DFT results

Sm-type elemental lithium, substitutional cadmium dopant (site 2 of 2), on 1 of 48 sublattice sites; vdW-DF-cx; density of states within about 0.4 eV of the Fermi energy 0.434 states/eV per atom
Ga4GeS8 (C2/m, no. 12), (110) surface, 3.5 Å thick; HSEsol (remark: doubtful: the cells may differ in a second way, such as a distortion that only some of them made, so their differences needn't come from the stated change); E_vac − E_VBM 7.07 eV